Calculated properties

r2SCAN+rVV10 gives the reaction O-H* + O-Ru(C5H5)* → (O)2Ru* + CpH (later ligand exchange; following O-H* + RuCp2 → O-Ru(C5H5)* + CpH; the grafted Ru is bonded to one O and one OH of the surface) on a-SiO2 surface, OH coverage 4.1 nm⁻² (cell cross-section 1.45 nm² parallel to the surface) (remark: this method missed its lab check on barriers; a spin crossing wasn't calculated; may be largely strain; one patch of a glass that a learned potential made) an E_act of 1.03 eV, a ΔE‡_rev (adsorbed products) of 0.29 eV and an overall energy barrier including desorption (largest rise from any state to a later one) of 3.63 eV.
r2SCAN+rVV10 gives the reaction Si-H* + SiMe3(OEt) → Si-SiMe3* + EtOH (ligand exchange on a hydrogen-ended surface) on Si(100)-(2×1) with H-Si-Si-H surface dimers (cell cross-section 1.18 nm² parallel to the surface) (remark: not checked against measurements) a barrier height referenced to the adsorbed state of 1.98 eV, an ETS − E(separated reactants) of 1.60 eV, a ΔE‡_rev (adsorbed products) of 1.26 eV and an overall energy barrier including desorption (largest rise from any state to a later one) of 1.98 eV.
rev-vdW-DF2//r2SCAN+rVV10 predicts that the reaction Ge-H* + Si2H6 → Ge-SiH3* + SiH4 on hydrogen-passivated Si0.5Ge0.5(100)-(2×1) surface with a single H on every dimer atom (cell footprint 1.22 nm²) (remark: r2SCAN+rVV10 missed its lab check on barriers; one random arrangement of the alloy) has a surface reaction barrier starting from the adsorbed state of 2.03 eV and an energy of the transition state with respect to the separated reactants of 1.68 eV.